Simulation summary

Q: What does HSE06 give for a Si dangling bond (backed by two Si and one Ge, a model of the Pb1 centre) with added F near the interface of SiO2 on Si0.5Ge0.5(001) strained to Si (1.0 Å into the Si0.5Ge0.5 from interface 1) (remark: one site in one model; shallow levels aren't counted; a lower structure may be missing)?
A: The stable charge across the gap of Si0.5Ge0.5 is 0.00 e.

Task: estimate the HSE06 result for P on Si's site near the interface of pseudomorphic Si0.5Ge0.5 on Si(001) (depth in Si = 3.4 Å, relative to interface 1) (remark: one site in one model; shallow levels aren't counted).
Answer: stable charge across the gap of Si0.5Ge0.5 1 e